compound	system	theory	remark	result
P42/nmc HfO2(100) on P42/mnm FeGa3(101)	-	r2SCAN+rVV10 with HSE06 band edges	-	ΔE<sub>v</sub> (film relative to the substrate) -3.73 eV; ΔE<sub>c</sub> (film relative to the substrate) 1.66 eV
Te in place of Sb at the interface of InAs on GaSb(001)	1.33×10¹⁴ per cm²	HSE06 hybrid DFT	-	energy at the Sb site in bulk GaSb relative to the main interface site 0.16 eV; energy relative to the main interface site (Sb site, third atomic layer of GaSb) 0.13 eV; relative energy when substituting for Sb in the first GaSb atomic layer (main interface site = 0) 0.00 eV
P-4m2 AlInAs2(100) [zincblende (110)] on P4/nmm NaMgAs(001)	-	r2SCAN+rVV10 with HSE06 band edges	-	ΔE<sub>v</sub> (film relative to the substrate) -0.73 eV; ΔE<sub>c</sub> (film relative to the substrate) -1.09 eV
Mo3Ru on amorphous HfO2	-	r2SCAN meta-GGA	a learned potential made the glass	work function of the separated electrode 4.102 eV; work of adhesion W<sub>ad</sub> for rigid separation 2.635 J/m²
Cmcm CaAg(001) on P4/nmm BaHfN2(001)	-	r2SCAN+rVV10	this method failed a lab check: work of separation	W<sub>sep</sub> 0.71 J/m²
V<sub>3</sub>Rh deposited on InAlAs<sub>2</sub>(001)	-	r2SCAN meta-GGA	-	specific interfacial energy 1.13 J/m²
SiGe covered by a-AlO<sub>1.29</sub>N<sub>0.14</sub>	-	r2SCAN with hybrid band edges	a learned potential made the glass; this method failed its lab check	conduction-edge offset (insulator relative to the semiconductor) 2.255 eV; valence-edge offset (barrier for holes) 3.343 eV
C2/c LuNbO4(110) on P213 FeSi(100)	-	r2SCAN+rVV10 with HSE06 band edges	-	ΔE<sub>v</sub> (film relative to the substrate) -2.46 eV; ΔE<sub>c</sub> (film relative to the substrate) 1.29 eV
TaSb<sub>2</sub>(10-1)/YI<sub>3</sub>(0001)	-	r2SCAN+rVV10	this method failed a lab check: work of separation	W<sub>sep</sub> 0.21 J/m²
Pmc21 InGaN2(100) [wurtzite (11-20)] on Pnnm FeAs2(010)	-	r2SCAN+rVV10	-	W<sub>sep</sub> 1.59 J/m²; minimum distance across the interface d<sub>min</sub> 1.86 Å; interface dipole (ID) 0.32 eV
Fm-3m ThSe(100) on Pnma NdScO3(101)	-	r2SCAN+rVV10	-	minimum distance across the interface d<sub>min</sub> 2.33 Å; interface dipole (ID) 1.56 eV
CeO<sub>2</sub>(111)/Rb<sub>2</sub>S<sub>3</sub>(110) junction	-	r2SCAN+rVV10 with HSE06 band edges	-	ΔE<sub>v</sub> (film relative to the substrate) -2.26 eV; ΔE<sub>c</sub> (film relative to the substrate) -1.18 eV